| Compound | Case | Theory | Total net spin on hafnium atoms [electrons] | Total net spin on lithium atoms [electrons] | Total net spin on oxygen atoms [electrons] | Total net spin on scandium atoms [electrons] |
|---|---|---|---|---|---|---|
| baddeleyite-type hafnia | defect pair of an interstitial lithium atom and scandium replacing hafnium, charge +1, spin 1/2, about C1 symmetry | DD-PBE0 on HSE06 geometries | -0.03 | 0.00 | 1.04 | -0.01 |